Compound  Symmetry  Method  Remark  Net magnetic moment [μB/atom]
RbPbLu4Te4  P-3m1  DFT (r2SCAN)  -  0.00
LiCaC2N  Pnma  r²SCAN+rVV10  -  0.00
GaAg₂BS₄  I4̄  DFT (PBE)  -  0.00
hexagonal LiKSO₄  -  DFT (r2SCAN)  -  0.00
NiTi₂P₂  Pmn2₁  DFT (r2SCAN)  -  0.00
BiLiS₂  I4₁/amd  hybrid DFT (HSE06)  -  0.00
Ir₄Cr₃O₁₄  P4₂/mnm  r²SCAN+U  the magnetic order is undecided  0.08
TaNiSr₄O₈  Imma  r²SCAN+U  the magnetic order is undecided  0.07
Bi₂SiO₅  Aem2  DFT (r2SCAN)  -  0.00
ScNiLa₂O₆  P2₁/c  r²SCAN+U  -  0.00
epsilon-ZnO₂H₂  -  r²SCAN+rVV10  -  0.00
half-Heusler ScPdBi  F-43m  DFT (r2SCAN)  -  0.00
Nb₂CS₂  P3̄m1  DFT (PBE)  -  0.00
AlPbCsTe₃  Cmcm  DFT (r2SCAN)  -  0.00
ZrH3  Fm-3m  DFT (PBE)  -  0.00
Mn₂Li₅SbP₂  I4/mmm  r²SCAN+rVV10  -  0.00